DFT results

HISS predicts that an O vacancy with added Cl near the interface of amorphous Al2O3 on amorphous InGaZnO4 (2.0 Å into the amorphous Al2O3 from interface 1) (remark: one site in one model; a lower structure may be missing; not checked against measurements) has an energy of reaction for passivation, atoms referenced to Cl2 molecules, Fermi energy at midgap of a-InGaZnO4 (negative = exothermic) of -0.60 eV and an E_reaction (passivation by HCl, −1/2 H2) at E_F = E_midgap of a-InGaZnO4, negative for exothermic of 0.42 eV.

HSE06 gives near-interfacial V_O defect with one Cl atom added, a-SiO2 on a-InGaZnO4, model #2 (z = 0.5 Å into amorphous InGaZnO4, with z = 0 at interface 1) (remark: one site in one model; includes a wider rearrangement of the stack; a lower structure may be missing; not checked against measurements) an energy of reaction for passivation, atoms referenced to Cl2 molecules, Fermi energy at midgap of a-InGaZnO4 (negative = exothermic) of -1.20 eV and an E_reaction (passivation by HCl, −1/2 H2) at E_F = E_midgap of a-InGaZnO4, negative for exothermic of -0.22 eV.

HISS gives an O vacancy with added Cl near the interface of orthorhombic Hf0.5Zr0.5O2(100) on amorphous SiO2 (0.3 Å from interface 1, on the orthorhombic Hf0.5Zr0.5O2 side) (remark: one site in one model; includes a wider rearrangement of the stack; not checked against measurements) a passivation reaction energy (negative if exothermic) exchanging atoms with Cl2 molecules (Fermi level at mid-gap of orthorhombic Hf0.5Zr0.5O2) of -0.78 eV and a passivation reaction energy (negative if exothermic) from HCl, releasing 1/2 H2 (Fermi level at mid-gap of orthorhombic Hf0.5Zr0.5O2) of 0.23 eV.